First-principles data

Calculations on NbSi2 (space group P6222) (C40 structure, in tension along [10-10], other stresses relaxed) with r2SCAN meta-GGA yield an interatomic distance of the most elongated Nb-Si neighbor pair at 0% strain in tension of 2.838 Å, an interatomic distance of the most elongated Nb-Si neighbor pair at 1% strain in tension of 2.869 Å, an interatomic distance of the most elongated Nb-Si neighbor pair at 2.5% strain in tension of 2.915 Å, an interatomic distance of the most elongated Nb-Si neighbor pair at 5% strain in tension of 2.995 Å, an interatomic distance of the most elongated Nb-Si neighbor pair at 7.5% strain in tension of 3.079 Å and an interatomic distance of the most elongated Nb-Si neighbor pair at 10% strain in tension of 3.170 Å.